[r²SCAN] CuNi₃Si₆ in R-3m, no. 166: ρλ figure of merit along the worst transport axis = 48.8 ×10⁻¹⁶ Ω m²
[r2SCAN+rVV10] MnBiCsSe₃ in Cmcm, no. 63: effective mass of electrons = 0.27 m_e